Calculated properties

We ran DD-r2SCAN on F on O's site next to Si on Hf's site in HfZrO4 (Pc) (an ordered alloy, in its lowest form at each charge) (remark: not checked against measurements) and found that its lowest principal value of the elastic dipole (positive if it expands the crystal) (charge +1, Fermi level at the valence band top) is -0.7 eV, its middle principal value of the elastic dipole (positive if it expands the crystal) (charge +1, Fermi level at the valence band top) is 9.2 eV and its highest principal value of the elastic dipole (positive if it expands the crystal) (charge +1, Fermi level at the valence band top) is 9.9 eV.
When Zr_{Zn} in IGZO (ZnInGaO₄) (R3m) (ordered cell, q = +2, no phonon-electron scattering, n_def = 1e20 cm⁻³, isotropic average) is calculated with HSE06 (partly with r2SCAN force constants) + T-matrix and Boltzmann transport (remark: the same calculation in r2SCAN missed its lab check on dopants that give free carriers; the defect's scattering is probably a little low; the real, disordered material conducts heat much less well; probably a little high, from the phonon mesh), the reduction of the lattice thermal conductivity at 300 K is 12 % and the added thermal resistivity at 300 K is 5.4 m K/kW.
We ran ωB97M-V//ωB97X-D3(BJ) on the gas-phase unimolecular decomposition of the FeCl(CO) cation to Fe(CO) + Cl⁺ (remark: not checked against measurements; a ground state's spin is unsure) and found that its dissociation energy at 0 K is 9.96 eV.
When N at a subsurface interstitial site of Ir(100) (1.7 × 10¹⁴ N atoms/cm², most stable position down to a depth of 2.15 Å) is calculated with r2SCAN+rVV10 on rescaled rev-vdW-DF2 geometries (remark: the same calculation in rev-vdW-DF2 missed its lab check on pure metals; the real surface reconstructs, unlike this one), the absorption energy (N taken from gaseous NH3 minus 3/2 H2, negative if exothermic) is 3.05 eV and the energy relative to N on the surface is 2.32 eV.
We ran PBE0-D3(BJ) on the gas-phase reaction SiH(NMe2)3 + H2O → SiH(NMe2)2(OH) + HNMe2 (remark: not checked against measurements) and found that its reaction enthalpy at 298 K is -38.0 kJ/mol and its reaction entropy at 298 K and 1 bar is 33 J/(mol K).
When the (110) surface of Ni2Si (Pnma) (outer planes as cut: Ni/Si/Si/Ni at depths of 0.0/0.1/0.4/0.5 Å, axes: 5.0 × 3.7 × 7.0 Å) is calculated with optB88-vdW//rev-vdW-DF2 (remark: not checked against measurements), the surface energy (at mid-range chemical potentials) is 2.06 J/m².
We ran r2SCAN+rVV10 on a C atom (in C9H17HfN2; bonded to H, 2 C and Hf; one of 5 alike) of the adsorbed product of the step HfCp(NMe2)3 → Hf(C5H5)(NMe2)2* + NMe2* on bare monoclinic HfO2(-111) (coverage 0.76 per nm²) (remark: the product may have lower forms) and found that its bond length C-H is 1.08 Å, its shortest bond length C-C is 1.41 Å, its longest bond length C-C is 1.42 Å, its bond length C-Hf is 2.53 Å and its height above the adsorbate-free surface's top heavy atom is 2.8 Å.
When the reaction CuI2* → Cu vacancy + CuI2(g) at a top Cu atom (originally bonded to 4 Cl) on CuCl₂(001) (surface area of 1.67 nm² per cell) is calculated with RPBE//r2SCAN+rVV10 (remark: not checked against measurements; a lower magnetic state may exist; its electronic state is in doubt), the desorption energy of the etch product is 1.52 eV.
When the reaction OH* + EtSH → SEt* + H2O (surface group's replacement) on α-cristobalite SiO2(101) with 4.9 single silanols per nm² (1.63 nm² cell) is calculated with ωB97M-V//r2SCAN+rVV10 (remark: not checked against measurements), the activation barrier (from the adsorbed state) is 1.74 eV, the transition-state energy (relative to the separated reactants) is 1.13 eV and the reverse barrier (from the adsorbed products) is 1.24 eV.
When I atom transfer from adsorbed AlH(CH₃)I to the Al-terminated θ-CuAl₂(001) surface, leaving AlH(CH₃)* is calculated with harmonic transition-state theory on r2SCAN+rVV10//rev-vdW-DF2 (remark: the same calculation in rev-vdW-DF2 missed its lab check on barriers; an earlier saddle may be higher), the log10 of the forward rate constant in s⁻¹ (200 °C) is 9.4, the log10 of the forward rate constant in s⁻¹ (300 °C) is 9.9, the log10 of the forward rate constant in s⁻¹ (400 °C) is 10.3, the log10 of the backward rate constant in s⁻¹ (300 °C, per site at unit coverages) is 10.3 and the log10 of the reaction probability per collision from the gas (300 °C) is 0.0.
We ran DFT (r2SCAN) on C_{O} in beta-gallium sesquioxide (3-fold Ga-coordinated O site, mean distance 1.91 Å, total magnetic moment 0 μB for q = +4 and 1 μB for q = +3, metastable configuration for q = +4) (remark: it has rearranged away from the named sites; one charge is never the lowest (negative U); an unsure charge correction; this method missed its lab check) and found that its transition level above valence band (+4/+3) is 1.27 eV and its transition level below conduction band (+4/+3) is 1.76 eV.
When the reaction Ta(N(CH3)2)4(NH)* → Ta(N(CH3)2)4* + NH* on N-terminated ε-TaN(10-11) is calculated with harmonic transition-state theory on optB88-vdW//rev-vdW-DF2 (remark: the same calculation in rev-vdW-DF2 missed its lab check on barriers; no saddle was found on the path), the log10 of the forward rate constant in s⁻¹ (200 °C) is 8.1, the log10 of the forward rate constant in s⁻¹ (300 °C) is 9.0, the log10 of the forward rate constant in s⁻¹ (400 °C) is 9.7 and the log10 of the backward rate constant in s⁻¹ (300 °C, per site at unit coverages) is 5.8.